* ZrMnAl (Amm2, no. 38): r²SCAN (remark: the magnetic order is undecided) maximum local moment m_max 3.46 μB, saturation magnetisation μ_0M_s 0.26 T, absolute spin polarisation at the Fermi level 1 %, energy of the lowest non-ferromagnetic order relative to the ferromagnetic state -11 meV per magnetic atom
* Sr3CuO2F4 (P4/mmm, no. 123): r²SCAN maximum local moment m_max 0.47 μB, saturation magnetisation μ_0M_s 0.00 T, energy of the lowest non-ferromagnetic order relative to the ferromagnetic state -40 meV per magnetic atom
* V2Fe4BeZn (R-3m, no. 166): PBEsol maximum local moment m_max 0.62 μB, saturation magnetisation μ_0M_s 0.23 T, absolute spin polarisation at the Fermi level 80 %
* TlMn2CrO6 (Cmcm, no. 63): r2SCAN+rVV10 (remark: the magnetic order is undecided) maximum local moment m_max 2.48 μB, saturation magnetisation μ_0M_s 0.00 T, energy of the lowest non-ferromagnetic order relative to the ferromagnetic state -16 meV per magnetic atom